crystal	system	theory	remark	base-10 logarithm of the equilibrium fractional coverage of the intact adsorbate at 250 °C, without reactions
a-Si3N4 with an areal density of 4.3 per nm² for NH2 and 4.3 per nm² for NH	tetrakis(dimethylamido)molybdenum adsorbed on a full inhibitor layer of acetic acid (bound by AcOH + NH2* → C2H3O2* + NH3; 4.3 per nm²), less one molecule per cell,, 1.16 nm² cell, gas at 10 Pa	transition-state theory on optB88-vdW//r²SCAN+rVV10	not checked against measurements; one patch of a glass that a learned potential made; the slab has a lower form; with estimated vibrations	-5.7
amorphous SiO2 with 4.1 OH/nm²	Mo(CO)6 adsorbed on a full inhibitor layer of butylphosphonic acid (bound by BuPO3H2 + OH* → PC4H10O3* + H2O; 3.4 per nm²), less one molecule per cell,, 1.45 nm² cell, gas at 10 Pa	transition-state theory on rev-vdW-DF2//r²SCAN+rVV10	not checked against measurements; one patch of a glass that a learned potential made; the slab has a lower form; with estimated vibrations	-6.0
clean W(110)	HfCl4 adsorbed on a full inhibitor layer of acetic acid (bound by AcOH → C2H3O2* + ½ H2; 7.4 per nm²), less one molecule per cell,, 1.48 nm² cell, gas at 10 Pa	transition-state theory on rev-vdW-DF2//r²SCAN+rVV10	not checked against measurements; a better pose may have been missed; with estimated vibrations	-10.3
clean Ru(0001)	(cyclopentadienyl)tris(dimethylamido)hafnium adsorbed on a full inhibitor layer of acetylacetone (enol) (bound by Hacac → C5H7O2* + ½ H2; 2.5 per nm²), less one molecule per cell,, 1.57 nm² cell, gas at 10 Pa	transition-state theory on r²SCAN+rVV10	not checked against measurements; with estimated vibrations	-4.5